First-principles data

1. KCr2O4 (space group P2/m, monoclinic): r²SCAN+U average QTAIM atomic volume of K 18.5 Å^3, average QTAIM atomic volume of Cr 7.3 Å^3, average QTAIM atomic volume of O 13.6 Å^3
2. YPt7Sn2Ge2 (space group I4/mmm, tetragonal): r2SCAN Sn 5p PDOS per atom integrated over occupied states 2.3, band center ε_5p − EF of occupied Sn states -3.16 eV, Ge 4s PDOS per atom integrated over occupied states 1.6, band center ε_4s − EF of occupied Ge states -8.58 eV, Ge 4p PDOS per atom integrated over occupied states 2.5, band center ε_4p − EF of occupied Ge states -3.65 eV
3. NaRhSeS (space group R3m, rhombohedral): r²SCAN + SOC valence-band spin-splitting energy 41 meV, spin-orbit-induced spin splitting in the conduction band 20 meV
4. Pd3Ag2Au6 (space group C2/m, monoclinic): r2SCAN average interband contribution to Im(ε) in the 800–2500 nm range 32